{"formula": "Sb2STe2", "sg": "R3m", "case": "+0.75% biaxial strain in the (0001) plane", "xc": "PBE+D3(BJ)", "atomic volume [Å³/atom]": 29}
{"formula": "Cs3CdCl5", "sg": "I4/mcm", "xc": "GGA-PBE", "atomic volume [Å³/atom]": 39}